compound, system, method, remark, effective correlation energy U [eV]
substitutional N at the O site in low-density amorphous InGaZnO4 (ρ = 5.24 g/cm³), "parent site O, CN = 3: Zn (2.00 Å), In (2.04 Å), In (2.05 Å)", HISS, "a learned potential made the glass; not checked against measurements, and a related check on crystals missed; a single hole may be bound too weakly; one site in one model", -0.21